Simulation summary

bare W(110), surface W atom (bonded to 10 W, and to C of the adsorbate; level with the adsorbate-free surface's top heavy atom) beside intact adsorbed CF3COOH, coverage 0.88 per nm² by r2SCAN on r2SCAN+rVV10 geometries → ground-state partial charge on W from Bader analysis 0.21 e, Bader charge on W in the core-hole state, including the charge of the hole -0.37 e